First-principles data

We ran Stillinger-Weber (force field) on Cd4HgTe5 in I-4 (+2% biaxial strain in the (001) plane) and found that its E$_{strain}$ is 4.917 meV atom⁻¹ and its mean in-plane stress σ$_∥$ (positive = tensile) is 1.136 GPa.